HSE06 run on tetragonal Ca2SrAsN (space group P4/mmm) finished: high-frequency dielectric constant = 7.61, index of refraction = 2.76, birefringence = 0.157, optical reflectivity at photon energies below Eg = 0.219, high-frequency polarizability α∞ = 18.9 Å³ per formula unit